We ran ωB97M-V//ωB97X-D3(BJ) on the Ir–Cl bond in gas-phase IrCl (remark: not checked against measurements) and found that its BDE at 0 K is 3.61 eV.

We ran optB88-vdW//rev-vdW-DF2 on the reaction TiBr4(g) + 10/3 SiH3CH3(g) → TiSi2(s) + 4/3 SiBr3CH3(g) + 4 H2(g) + 2 CH4(g) (remark: this method missed its lab check, putting depositions too far uphill) and found that its reaction energy from total electronic energies is -0.43 eV, its Gibbs reaction energy at 200 °C, all gases at 1 bar each is -1.71 eV, its Gibbs reaction energy at 300 °C, all gases at 1 bar each is -1.96 eV and its Gibbs reaction energy at 400 °C, all gases at 1 bar each is -2.22 eV.

When Ni on C's site in 4H-SiC [P63mc] (4H polytype, quasi-cubic (k) C site, neutral, 1e20 defects/cm³) is calculated with HSE06 (partly with r2SCAN force constants) + T-matrix and Boltzmann transport (remark: the same calculation in r2SCAN missed its lab check; from a small supercell, whose images affect the defect strongly), the average phonon-defect scattering rate at 2 THz is 3.7 ns⁻¹, the average phonon-defect scattering rate at 3 THz is 40 ns⁻¹, the average phonon-defect scattering rate at 4 THz is 460 ns⁻¹, the average phonon-defect scattering rate at 6 THz is 280 ns⁻¹, the average phonon-defect scattering rate at 8 THz is 170 ns⁻¹ and the average phonon-defect scattering rate at 12 THz is 150 ns⁻¹.

We ran PBEsol on polar orthorhombic (Pca21) HfO2 with In on 3.12% of the cation sites and Ta on 3.12% of the cation sites (stress-free, one quasi-random Hf30InTaO64 cell, uniform polarization reversal through the tetragonal structure) (remark: not checked against measurements) and found that its activation barrier for ferroelectric switching is 77.6 meV per formula unit, its reaction energy of polarization switching, E_final − E_initial, without dopant rearrangement is -0.6 meV per formula unit and its ½ΔP on switching, c-axis component is 54.2 μC/cm².

We ran harmonic transition-state theory on RPBE//rev-vdW-DF2 on the elementary step Ru(CH2CHCH)* + * → Ru* + CH2CHCH* on Ru(0001) and found that its log10 k_fwd (s⁻¹) at 200 °C is 8.6, its log10 k_fwd (s⁻¹) at 300 °C is 9.4, its log10 k_fwd (s⁻¹) at 400 °C is 9.9 and its log10(k_rev/s⁻¹) at 300 °C, per site at unit coverages is 9.4.

When the gas-phase reaction Si(iBu)(OMe)3 → SiH(OMe)3 + Me2C=CH2 is calculated with ωB97M(2)//PBE0-D3(BJ) (remark: not checked against measurements), the one-step enthalpy of the transition state relative to the reactants at 298 K is 304.9 kJ/mol.

When a full inhibitor layer of butanal (bound by butanal → C4H7O* + ½ H2) on TiN(100) (clean surface) (1.78 nm² supercell, coverage of 5.6 molecules/nm²) is calculated with rev-vdW-DF2//r2SCAN+rVV10 (remark: r2SCAN+rVV10 missed its lab check on layers' densities and losses), the total reaction energy of the layer divided by its number of molecules is -1.13 eV and the ΔE_rxn for re-adsorbing the most weakly bound molecule is -0.76 eV.

When the reaction chain-C6* → CCCCC* + C* on Al/Rh-terminated RhAl(110) (chain-C6: a chain of bare carbon atoms) is calculated with optB88-vdW//rev-vdW-DF2 (remark: not checked against measurements), the energy change of the surface reaction, each species adsorbed on its own is 1.29 eV.

We ran r2SCAN+rVV10 on (Mg, Si)-codoped AlN in the rocksalt structure (25% and 25% of cation sites, respectively) (0 GPa, Al24Mg12Si12N48 quasirandom supercell, single configuration) and found that its effective CN of Al is 5.8, its mean Al bond length is 2.021 Å, its effective CN of Si is 5.6, its mean Si bond length is 1.923 Å, its effective CN of Mg is 5.9 and its mean Mg bond length is 2.112 Å.

When an O atom (bonded to 2 In and 2 Zn; 3.53 Å from the defect) at an O vacancy holding one H (charge -1; as H on metal; the missing O was bonded to 1 In, 1 Ga and 2 Zn; nearest metals Zn at 2.0 Å, Ga at 2.0 Å, In at 2.1 Å, Zn at 2.3 Å and Zn at 3.4 Å) in a-In–Ga–Zn–O with cation ratio In:Ga:Zn = 1:1:2 is calculated with r²SCAN (remark: such values missed their lab check; a learned potential made the glass; it may ionize in a larger cell; metals trap two of the electrons, and in HSE06 such forms are almost never as stable as charge +1), the ¹⁷O quadrupole coupling C_Q (eQV_zz/h) is 3.75 MHz and the quadrupole asymmetry parameter η is 0.08.

When a Bi atom occupying a Ga lattice site (Bi_Ga) in IGZO [R3m, rhombohedral] is calculated with DD-RSH-CAM, the zero-phonon line (ZPL) for hole capture at q = +1 is 2.37 eV, the lattice relaxation energy for hole capture by the +1 charge state is 1.10 eV, the average vibrational quantum for hole capture by a center of charge +1 is 74 meV, the lower bound on the Huang–Rhys factor S for hole capture in charge state +1 is 14.9, the crossing-point barrier for nonradiative multiphonon hole capture by the center in charge state +1 is 0.36 eV and the emission peak energy for radiative hole capture in charge state +1 is 1.27 eV.

When a vacant Al site (Va_Al) in zincblende aluminium arsenide (charge-state-specific ground-state geometry) is calculated with HSE06 (remark: the same atoms are lower as another defect; the spin is unsure; not checked against measurements), the relaxation volume for q = +1, EF at the VBM is 5.6 Å^3, the relaxation volume for q = +1, EF at the CBM is 2.2 Å^3, the lowest (most negative or least positive) strain derivative of the formation energy among defect orientations, (001) biaxial tension, charge state +1, Fermi level at the valence band maximum is -51 meV/%, the largest (most positive) strain derivative of the formation energy among defect orientations, (001) biaxial tension, charge state +1, Fermi level at the valence band maximum is -16 meV/%, the rate of change of the formation energy with uniaxial-stress tensile strain along [110], q = +1, Fermi energy at the valence band edge, lowest value over orientations is -25 meV/% and the max ∂E_form/∂ε for [110] uniaxial stress, tension positive, maximum taken over orientations, charge state q = +1, εF = VBM is -8 meV/%.